First-principles data

free-standing (101)-oriented anatase TiO2 film (I41/amd, 6 cation layers thick), 2x1 cell, bare film, Nd-doped at 2 Ti sites with 1 O vacancy, cell area 39 Å², dopants in the 2nd cation layer / PBEsol on r2SCAN+rVV10 geometries (remark: not checked against measurements; includes a move of the O vacancy to the surface) / solution energy (taking up hexagonal Nd2O3 and giving off rutile TiO2): 0.611 eV per Nd / vacuum-level step change ΔΔE_vac (doped minus undoped, dopant side minus opposite side): -0.23 eV